## (ScxGd1−x)2O3 (x = 0.375) (space group #206), random mixed crystal
r2SCAN results
ΔE_mix: 43.3 meV/atom
alloy interaction parameter: 0.462 eV per shared site
crystal density: 6.49 g cm⁻³
(V − V_Vegard)/V_Vegard: 0.1 %

## Ni3Mo2O8(TeO3) (space group #12), (110) surface plane, outermost layer O, subsurface Ni, O (out of MoO2), MoO (out of MoO2), O and O, from the bulk band edges
HSE06 results
electron affinity χ: 3.48 eV

## alpha-strontium metasilicate (space group #15), fluorine atom occupying an oxygen lattice site, Wyckoff position 8f (0.22, 0.41, 0.38)
r2SCAN with HSE06 band edges results
emission linewidth at 300 K for hole capture by the -1 charge state: 0.90 eV

## (0001)-oriented Tm6ReO12 surface (space group #148), outermost layer 3 O, subsurface 3 O and 3 Tm
r2SCAN results
vertical relaxation of surface oxygen (negative towards the centre of the slab): -0.06 Å